formula & space group & case & theory & remark & result \\
\hline
TaNbCrRu(110) & P4mm & 10.9 Å film & r²SCAN & doubtful: the cells may be in different spin or electronic states, so their differences needn't come from the stated change & density of states within about 0.2 eV of the Fermi level 0.864 states/eV per atom \\
TiCo$_{6}$Al$_{5}$(010) & Cmmm & 18.1 Å film & HSE06 & - & density of states within about 0.2 eV of the Fermi level 0.275 states/eV per atom \\
HfTaSi(001) & I4/mmm & 7.2 Å film & r²SCAN & - & density of states within about 0.2 eV of the Fermi level 0.547 states/eV per atom \\
MoRh4Pt4 & I4/mmm & (100) surface, 8.2 Å film & r2SCAN+D3(BJ) & - & density of states within about 0.2 eV of the Fermi level 1.502 states/eV per atom \\
Ti3Nb3Ge2Si & P-62m & (10-10) surface, 11.8 Å film & HSE12s & - & density of states within about 0.2 eV of the Fermi level 0.540 states/eV per atom \\
CuTiGe & P63mc & - & OFR2 & - & density of states within about 0.2 eV of the Fermi level 0.458 states/eV per atom \\
AgGa$_{2}$Al$_{3}$(010) & C2/m & 13.0 Å film & r²SCAN & - & density of states within about 0.2 eV of the Fermi level 0.324 states/eV per atom \\
AuAg$_{4}$Zn$_{4}$(110) & I4/mmm & 18.6 Å film & r²SCAN & - & density of states within about 0.2 eV of the Fermi level 0.287 states/eV per atom \\
PdNi3 & C2/m & (010) surface, 3.9 Å film & LDA & - & density of states within about 0.2 eV of the Fermi level 1.976 states/eV per atom; spin polarisation near the Fermi level -81.30 %; largest spin moment on one atom 0.867 μB \\
YRhAu$_{2}$(100) & I$\bar{4}$m2 & 6.2 Å film & r²SCAN & - & density of states within about 0.2 eV of the Fermi level 0.568 states/eV per atom \\
GeSi$_{3}$C$_{3}$Sn(010) & Amm2 & 10.3 Å film & GGA-PBEsol & doubtful & density of states within about 0.2 eV of the Fermi level 0.274 states/eV per atom \\
HfCuSi2 & - & (100) film, about 7 Å thick & r²SCAN & - & density of states within about 0.2 eV of the Fermi level 0.528 states/eV per atom \\
MnP-type NiSi(001) & Pnma & 13.8 Å film & LDA & - & density of states within about 0.2 eV of the Fermi level 0.399 states/eV per atom \\
InAu3Sn & Pmmn & - & MS1 & - & density of states within about 0.2 eV of the Fermi level 0.403 states/eV per atom \\
WMo$_{2}$Cr & P4/mmm & - & GGA-PBEsol & doubtful & density of states within about 0.2 eV of the Fermi level 0.625 states/eV per atom; mean Fermi velocity 4.122 10⁵ m/s \\
Y6Rh5Pd & Cmmm & (010) surface, 14.4 Å film & HSE06 & - & density of states within about 0.2 eV of the Fermi level 0.458 states/eV per atom \\